First-principles data

At the Tersoff (force field) level, Ge5Si11 (space group Pm) (+1% biaxial strain in the (010) plane) shows a volume of 21.1 Å³ per atom.
At the DFT-r2SCAN level, Y2InHf2N5 (space group R-3m) (remark: doubtful: it includes the strain energy of another functional's geometry) shows a formation energy of -1.64 eV per atom.
According to DFT-PBE, Cd2Pt2MnCr (space group #6) has a density of states within about 0.4 eV of the Fermi level of 0.549 states/eV per atom and a largest spin moment on one atom of 3.968 μB.
At the PET-OMat-S (machine-learned potential) level, Ti2WHfSi4 (space group #6) shows a formation energy of -0.58 eV per atom.
At the DFT-PBEsol level, CsCl-type AlPd shows a volume of 14.3 Å³ per atom.
According to DFT-PBEsol, Zn3MgO4 (space group #8) ((100) in-plane biaxial strain of +2.4%) has a longest distance from Zn to its first shell of neighbours of 2.008 Å and a strain normal to the (100) plane of -2.789 %.
At the PET-OMat-S (machine-learned potential) level, TbIrSi2 (space group Immm) (-1% uniaxial strain along [100]) shows an energy relative to the unstrained cell of 0.968 meV/atom and a uniaxial stress, positive in tension of -1.692 GPa.
At the DFT-PBE level, CrTaN2 (space group #25) (lattice fixed to that of TaWN2) shows a net magnetic moment of 0.21 μB per atom.